r²SCAN+D3(BJ) predicts that V2SeS3N6Cl4 in P1 has a harmonic average of the effective mass of holes over crystal directions of 4.232 m₀ and an energy of mixing ΔE<sub>mix</sub> (reference states: VS<sub>2</sub>N<sub>3</sub>Cl<sub>2</sub> and VSe<sub>2</sub>N<sub>3</sub>Cl<sub>2</sub>, both in space group P-1) of -2.901 meV atom⁻¹.

rVV10 predicts that a sheet of ZnS<sub>2</sub>C<sub>2</sub>O<sub>6</sub>F<sub>6</sub> in R-3, #148 (2 layers) (remark: doubtful) has a harmonic average of the effective mass of holes over crystal directions of 1.935 m₀.

r2SCAN gives ordered CdS<sub>0.5</sub>Se<sub>0.25</sub>Te<sub>0.25</sub> in Amm2, #38 a harmonic average of the effective mass of holes over crystal directions of 0.286 m₀.

GLLB-SC predicts that PbCl2F in I4/mmm has a harmonic average of the effective mass of holes over crystal directions of 0.569 m₀.

mTASK predicts that AuAlS<sub>2</sub> in C2/c, #15 has a harmonic average of the effective mass of holes over crystal directions of 0.475 m₀.

MS0 gives GaBP<sub>2</sub> in P3m1, #156 a harmonic average of the effective mass of holes over crystal directions of 0.339 m₀.

TASK predicts that ordered CsK<sub>0.5</sub>Rb<sub>0.5</sub>As<sub>3</sub> in Fmm2, #42 has a harmonic average of the effective mass of holes over crystal directions of 0.787 m₀.

PBEsol predicts that ordered Sr<sub>1.5</sub>Ca<sub>0.5</sub>GeS<sub>4</sub> in C2, #5 has a harmonic average of the effective mass of holes over crystal directions of 0.851 m₀ and an energy of mixing ΔE<sub>mix</sub> (reference states: Ca<sub>2</sub>GeS<sub>4</sub> and Sr<sub>2</sub>GeS<sub>4</sub>, both in space group Fddd) of 2.263 meV atom⁻¹.